DFT results

[r2SCAN+rVV10] monoclinic K₃Sc₂VSe₆ (C2/m): electric field gradient Vzz at Sc = 0.30 ×10²¹ V/m², Sc-site field-gradient asymmetry parameter = 0.07, magnitude of the Sc quadrupole coupling constant = 1.59 MHz, highest Sc NQR frequency = 0.340 MHz, electric field gradient Vzz at V = 7.16 ×10²¹ V/m², V-site field-gradient asymmetry parameter = 0.05
[r2SCAN] Hf2Co2Ag (P4/mbm): Hf 5d orbital occupancy per atom = 3.2, occupied Hf 5d band centre relative to EF = -2.41 eV, Co 3d orbital occupancy per atom = 7.8, occupied Co 3d band centre relative to EF = -2.23 eV, Ag 4d orbital occupancy per atom = 9.7, occupied Ag 4d band centre relative to EF = -5.37 eV